[r²SCAN+rVV10] tetragonal SrZnBi₂(001) (I4/mmm, tetragonal), outermost layer half a layer of Bi, subsurface Sr: surface energy per unit area = 0.8 J/m2
[r²SCAN] Ta3B4 (Immm), (112) surface, ending in B over TaB: surface energy per unit area = 2.8 J/m2
[r²SCAN] Cu2TiTe3 (C2/m), (100) surface, ending in Cu over 2 Te: surface energy per unit area = 0.3 J/m2
[r²SCAN+U] orthorhombic MnFeO(BO₃) (Pnma, orthorhombic), (110)-oriented surface, outermost layer half a layer of O, subsurface B: surface energy per unit area = 0.8 J/m2
[r²SCAN] BaAu (Pnma), (100) surface, ending in Au over Ba: surface energy per unit area = 0.6 J/m2
[r²SCAN] Au2InGa (P21/m), (100) surface, ending in 2 Au over In: surface energy per unit area = 0.6 J/m2
[r²SCAN+rVV10] monoclinic CuSe₂O₅(100) (C2/c, monoclinic), outermost layer Se, subsurface 2 O: surface energy per unit area = 0.2 J/m2
[r²SCAN] rhombohedral Sc₃S₂(01-15) (R-3m, rhombohedral), outermost layer Sc, subsurface S, Sc and S: surface energy per unit area = 0.7 J/m2
[r²SCAN] monoclinic BaRh₂Si₂(100) (P2₁/c, monoclinic), outermost layer Si, subsurface Rh: surface energy per unit area = 1.3 J/m2
[r²SCAN] orthorhombic SrAl₄O₇(210) (Pmn2₁, orthorhombic), outermost layer O, subsurface Al: surface energy per unit area = 1.1 J/m2
[r²SCAN] BaDy2PdO5 (P4/mbm), (101) surface, ending in Dy over 2 O: surface energy per unit area = 1.4 J/m2
[r²SCAN+rVV10] BaYCuSe3 (Cmcm), (130) surface, ending in Cu over Ba: surface energy per unit area = 0.6 J/m2
[r²SCAN] orthorhombic BaAl₄S₇(010) (Pmn2₁, orthorhombic), outermost layer BaS₃, subsurface 2 Al: surface energy per unit area = 0.6 J/m2
[r²SCAN] BaCoN3 (C2/m), (001) surface, ending in N over N: surface energy per unit area = 0.3 J/m2
[r²SCAN] SrTiSi3O9 (P-6c2), (11-20) surface, ending in O over half a plane of Si2O6, Si and 2 O: surface energy per unit area = 1.5 J/m2
[r²SCAN] trigonal KScMo₂O₈(10-10) (P-3m1, trigonal), outermost layer O (out of MoO₂), subsurface MoO (out of MoO₂) and 2 O: surface energy per unit area = 0.6 J/m2
[r²SCAN] scrutinyite (PbO₂), (010)-oriented surface, outermost layer 2 O, subsurface Pb: surface energy per unit area = 1.1 J/m2
[r²SCAN+rVV10] monoclinic Si₂NCl₅(011) (P2₁/c, monoclinic), outermost layer Cl, subsurface Cl, Cl, Cl and Si₂Cl: surface energy per unit area = 0.1 J/m2
[r²SCAN] hexagonal Al₂(SeO₃)₃(10-11) (P6₃/m, hexagonal), outermost layer half a layer of O, subsurface Se: surface energy per unit area = 0.3 J/m2
[r²SCAN] monoclinic Sc₂S₃(10-1) (C2/m, monoclinic), outermost layer Sc₂S₃, subsurface Sc₂S₃: surface energy per unit area = 0.6 J/m2
[r²SCAN] orthorhombic Y₄PtS₂(100) (Cmcm, orthorhombic), outermost layer Y₄PtS₂, subsurface Y₄PtS₂: surface energy per unit area = 1.3 J/m2
[r²SCAN] tetragonal CaPd₂Ge₂(103) (I4/mmm, tetragonal), outermost layer Pd, subsurface Ge: surface energy per unit area = 0.9 J/m2
[r²SCAN] cubic PaN(111) (Fm-3m, cubic), outermost layer half a layer of N, subsurface Pa: surface energy per unit area = 2.2 J/m2
[r²SCAN] orthorhombic Ag₂GeO₃(010) (P2₁2₁2₁, orthorhombic), outermost layer Ag, subsurface O and AgGe: surface energy per unit area = 0.8 J/m2
[r²SCAN] AlIrO4 (Cmmm), (100) surface, ending in O over AlIrO2: surface energy per unit area = 1.8 J/m2
[r²SCAN] orthorhombic MgSe₂(010) (Pnnm, orthorhombic), outermost layer Se, subsurface Mg: surface energy per unit area = 0.4 J/m2
[r²SCAN] orthorhombic Sc₅Te₂(110) (Cmcm, orthorhombic), outermost layer Sc, subsurface Sc, Te, Sc and Sc: surface energy per unit area = 0.9 J/m2
[r²SCAN] orthorhombic Sr₃BCNCl₂(101) (Pnma, orthorhombic), outermost layer half a layer of Sr, subsurface C, half a layer of Sr and Cl: surface energy per unit area = 0.6 J/m2
[r²SCAN] ScPtZn (Cmcm), (130) surface, ending in Pt over Sc: surface energy per unit area = 1.3 J/m2
[r²SCAN] B19 MoIr(101), outermost layer Mo, subsurface Ir: surface energy per unit area = 3.2 J/m2
[r²SCAN] rhombohedral Ba₂CaB₆O₁₂(10-110) (R-3c, rhombohedral), outermost layer O, subsurface O and O: surface energy per unit area = 0.4 J/m2
[r²SCAN] orthorhombic Ba(AsF₆)(BF₄) (Pnma, orthorhombic), (001)-oriented surface, outermost layer half a layer of F, subsurface 2 F, As, half a layer of F and 2 F: surface energy per unit area = 0.3 J/m2